First-principles data

crystal & system & method & remark & absolute height of the 1st of 3 peaks in the oxygen K-edge absorption spectrum [Mb] & O K-edge XAS peak cross-section (peak 2 of 3) [Mb] & oxygen K-edge X-ray absorption cross section at peak 3 of 3 [Mb] \\
\hline
amorphous InGaZnO4 (cooled at 3 K/ps) & O atom (neighbours Ga at 1.78 Å (which has 4 O), Zn at 2.02 Å (4 O), In at 2.18 Å (5 O); 2.22 Å from the defect) at an O vacancy (charge +2; the missing O was bonded to 2 In and 1 Ga; nearest metals In at 2.5 Å, In at 2.6 Å, Ga at 2.6 Å, Ga at 3.2 Å and Zn at 3.2 Å), 1 eV broadening, energy scale calibrated to ZnO's measured peak & LAK with a full core hole on r2SCAN geometries & not checked against measurements; a learned potential made the glass & 0.81 & 0.74 & 0.76 \\